Computed values

Within WC, the manganese iron copper telluride MnFeCu$_{2}$Te$_{4}$ in P$\bar{4}$2m, no. 111 (remark: not the ground state) is found to have an E$_{form}$ of 0.02 eV/atom.
Mo$_{3}$Se$_{6}$TaTe$_{2}$ in P$\bar{6}$m2, no. 187 was studied in r²SCAN (remark: doubtful: it includes the strain energy of another functional's geometry), where its E$_{form}$ equals -0.60 eV/atom.
SrEu$_{3}$Mg$_{4}$Bi$_{8}$ intermetallic in Amm2, no. 38 was studied in r²SCAN, where its E$_{form}$ equals -0.72 eV/atom.
Mg$_{2}$Pb$_{3}$S$_{4}$Se in R$\bar{3}$m, no. 166 was studied in GGA-PBEsol, where its E$_{form}$ equals -0.86 eV/atom.
Co$_{6}$Pt$_{2}$Ni intermetallic in C2/m, no. 12 was studied in GGA-PBEsol, where its E$_{form}$ equals -0.04 eV/atom.
Within optB88-vdW, LuScCl4Br2 in C2 is found to have an E$_{form}$ of -2.57 eV/atom.
Al$_{3}$P$_{2}$Sb in Imm2, no. 44 was studied in optB86b-vdW (remark: doubtful: it includes the strain energy of another functional's geometry), where its E$_{form}$ equals -0.45 eV/atom.
Within AM05, CaCu2O2 in I41/amd (remark: doubtful: it includes the strain energy of another functional's geometry) is found to have an E$_{form}$ of -1.39 eV/atom.